{"compound": "the product complex of the gas-phase ligand exchange PtF6 + Al(CH3)3 → Pt(CH3)F5 + Al(CH3)2F", "system": "triplet", "method": "ωB97X-D3(BJ)", "fragment spin population of reactant 1": 0.88}